DFT results

| compound | case | theory | remark | lg of the substrate-to-substrate uptake rate ratio, Mo(110) divided by HfO2, T = 150 °C | lg of the substrate-to-substrate uptake rate ratio, Mo(110) divided by HfO2, T = 250 °C |
|---|---|---|---|---|---|
| bare Mo(110) versus amorphous HfO2 with 6.7 OH per nm² | initial uptake of tetrakis(dimethylamido)hafnium after the inhibitor butylphosphonic acid (100 Pa; a full layer wherever it stays), precursor at 10 Pa | transition-state theory on optB88-vdW//r2SCAN+rVV10 (no better than guessing on published processes) | r2SCAN+rVV10 missed its lab check on sticking probabilities; first steps on ideal surfaces, not a film's selectivity; one patch of a glass that a learned potential made; this approach missed its lab check on selectivity; uptake on HfO2 is rough; uptake on Mo(110) may be too low | -61.5 | -49.4 |